Computed values

compound  system  theory  remark  result
the reaction Ti(CH3)2Cp2* → Ti(CH3)2(Cp)* + (Cp)* on Si-terminated C54-TiSi2(111) precovered with 5.5 I per nm²  1.82 nm² cell  RPBE//rev-vdW-DF2  DFT didn't follow the whole path  energy of the transition state relative to the gas-phase reactant 2.50 eV
dissociation of adsorbed CH3CH(CH3)OH into adsorbed CH3CH(CH3)O and H on CH2CHCHCH2-precovered Ru(0001) (2.0 CH2CHCHCH2 per nm²)  A = 1.02 nm²  RPBE//rev-vdW-DF2  any barrier to entering the layer is left out  energy of the transition state relative to the gas-phase reactant 0.98 eV
reaction Ir(C2H4)2(Cp)* → Ir(C2H4)(Cp)* + C2H4* on Ir(111) precovered with 5.0 O per nm²  A = 1.61 nm²  optB88-vdW//rev-vdW-DF2  the same calculation in rev-vdW-DF2 missed its lab check on clean surfaces' barriers; any barrier to entering the layer is left out  energy of the transition state relative to the gas-phase reactant 0.17 eV
reaction O2* → 2 O* on Rh(111) precovered with 1.3 hfac per nm²  1.57 nm² cell, hfac: hexafluoroacetylacetonate  rev-vdW-DF2  this method missed its lab check on clean surfaces' barriers; any barrier to entering the layer is left out  energy of the transition state relative to the gas-phase reactant -1.57 eV
dissociation of adsorbed MoOCl3 into adsorbed MoCl3 and O on CH3-precovered Mo(110) (7.1 CH3 per nm²)  A = 1.12 nm²  optB88-vdW//rev-vdW-DF2  the same calculation in rev-vdW-DF2 missed its lab check on clean surfaces' barriers; the saddle has no imaginary mode on a rigid slab; the layer rearranges into a higher form than its reference, and a lower one may exist; further bonds break past the saddle  energy of the transition state relative to the gas-phase reactant -2.13 eV; energy of the transition state less that on the clean surface, both relative to the gas 2.62 eV
reaction Ni(iPr-amd)2* → Ni(CH3CH(CH3)NC(CH2)NCH(CH3)CH3)(iPr-amd)* + H* on Ni/Si-terminated NiSi(111) precovered with 3.9 Cl per nm²  1.54 nm² cell, iPr-amd: N,N'-diisopropylacetamidinate  r2SCAN+rVV10//rev-vdW-DF2  the same calculation in rev-vdW-DF2 missed its lab check on clean surfaces' barriers; the saddle has no imaginary mode on a rigid slab; the surface itself rearranges; the layer rearranges into a higher form than its reference, and a lower one may exist; the search may have missed a lower arrangement of the layer  energy of the transition state relative to the gas-phase reactant -1.11 eV
the reaction Si3H8* → SiH3SiH2SiH2* + H* on Si-terminated tetragonal MoSi2(112) precovered with 1.8 C6H6 per nm²  1.65 nm² cell  optB88-vdW//rev-vdW-DF2  the same calculation in rev-vdW-DF2 missed its lab check on clean surfaces' barriers; any barrier to entering the layer is left out  energy of the transition state relative to the gas-phase reactant -0.01 eV
H loss from SiH3N(CH3)2* to give SiH2N(CH3)2* and H* on the Si-terminated (10-12) facet of TaSi2 already carrying 17.7 Ta adatoms per nm²  A = 1.53 nm²  RPBE//rev-vdW-DF2  the layer has a lower arrangement that the search missed  energy of the transition state relative to the gas-phase reactant -2.41 eV
Al(CH3)2Cl* → Al(CH3)2* + Cl* over Al-terminated RuAl(100) in the presence of 1.9 PF3 per nm²  A = 1.07 nm²  r2SCAN+rVV10//rev-vdW-DF2  the same calculation in rev-vdW-DF2 missed its lab check on clean surfaces' barriers  energy of the transition state relative to the gas-phase reactant -1.66 eV; energy of the transition state less that on the clean surface, both relative to the gas -0.38 eV
reaction Co(tmeda)Cl2* → Co(CH3N(CH3)CH2CHN(CH3)CH3)Cl2* + H* on Si-terminated CoSi2(111) precovered with 5.4 CH3 per nm²  1.49 nm² cell, tmeda: tetramethylethylenediamine  RPBE//rev-vdW-DF2  the surface itself rearranges; any barrier to entering the layer is left out; only an estimate, as no saddle converged  energy of the transition state relative to the gas-phase reactant 1.69 eV